According to PBEsol on HSE06 geometries, the H_i-Se_As complex in cubic gallium monoarsenide (charge +1, spin 1/2, about C3v symmetry, nucleus: As with 4 Ga at 2.42 to 2.45 Å, 4.61 Å from the atom with the most spin, mean of 3 alike) (remark: this charge is never the stable one) has a ⁷⁵As nuclear quadrupole coupling constant of -8.31 MHz and a net unpaired spin inside the atomic Voronoi polyhedron of 0.037 electrons.